Simulation summary

At the PBEsol level, Zn2RuPt [P4/mmm, No. 123] (under an applied pressure of 2 GPa) shows an electronic DOS in a window of about ±0.2 eV centered on the Fermi energy of 0.845 states/eV per atom.

At the PBE level, Bi2RuAlO6 [Pmm2, No. 25] shows an electronic DOS in a window of about ±0.2 eV centered on the Fermi energy of 0.266 states/eV per atom, a DOS spin polarization near EF of -64.08 % and a highest spin magnetic moment among all atomic sites of 0.805 μB.

According to LDA, BaCaTa2O6 [P4/mmm, No. 123] (under an applied pressure of 10 GPa) has an electronic DOS in a window of about ±0.2 eV centered on the Fermi energy of 0.230 states/eV per atom.

At the PBE level, a sheet of ReSeTe shows an electronic DOS in a window of about ±0.2 eV centered on the Fermi energy of 0.346 states/eV per atom.

At the RPBE level, ScCu [Pm-3m, No. 221] (in the ScAg lattice) shows an electronic DOS in a window of about ±0.2 eV centered on the Fermi energy of 0.854 states/eV per atom, a mean carrier speed at the Fermi energy of 4.145 10⁵ m/s and an elastic stiffness coefficient c11 of 69.80 GPa.

According to PBE, BaSrHgAs2 [P3m1, No. 156] (+3% strain applied along the [1-100] axis) (remark: doubtful) has an electronic DOS in a window of about ±0.2 eV centered on the Fermi energy of 0.108 states/eV per atom.

According to WC, NiZnInSb [P3m1, No. 156] (+1.5% biaxial strain in (0001), no Poisson relaxation) has an electronic DOS in a window of about ±0.2 eV centered on the Fermi energy of 0.410 states/eV per atom and a mean carrier speed at the Fermi energy of 7.442 10⁵ m/s.

According to WC, CoAg [P-6m2, No. 187] (-3% axial strain along [11-20] at fixed cross-section) has an electronic DOS in a window of about ±0.2 eV centered on the Fermi energy of 1.113 states/eV per atom, a mean carrier speed at the Fermi energy of 3.092 10⁵ m/s, a DOS spin polarization near EF of -73.54 % and a highest spin magnetic moment among all atomic sites of 1.779 μB.